the reaction B2* → 2 B* on Mo(321) was studied in harmonic transition-state theory on r²SCAN+rVV10//rev-vdW-DF2 (remark: the same calculation in rev-vdW-DF2 missed its lab check on barriers), where its log10 k$_{f}$(200 °C) in s⁻¹ equals 0.9, its log10 k$_{f}$(300 °C) in s⁻¹ equals 3.0, its log10 k$_{f}$(400 °C) in s⁻¹ equals 4.5 and its lg(k$_{rev}$/s⁻¹) at 300 °C, site-normalised, unit coverages equals 4.5.
Within harmonic transition-state theory on optB88-vdW//rev-vdW-DF2, the reaction cyclo[C(CH2CH3)(O)CHCHCHCHCH]* → PhEt* + O* on Ru(0001) (PhEt: ethylbenzene) (remark: the same calculation in rev-vdW-DF2 missed its lab check on barriers) is found to have a log10 k$_{f}$(200 °C) in s⁻¹ of 9.5, a log10 k$_{f}$(300 °C) in s⁻¹ of 10.1, a log10 k$_{f}$(400 °C) in s⁻¹ of 10.6 and a lg(k$_{rev}$/s⁻¹) at 300 °C, site-normalised, unit coverages of -2.7.